DFT results

V2Rh2Ge9 in Imm2, No. 44; HSE06 hybrid DFT; calculated minimum direct band gap 0.99 eV; calculated density 6.23 g/cm³; decomposition energy ΔE_d (compound minus competing phases) 168 meV/atom
Cu3ZnO4 in P-43n, No. 218; r2SCAN+U; net magnetization 0.0 μ_B/atom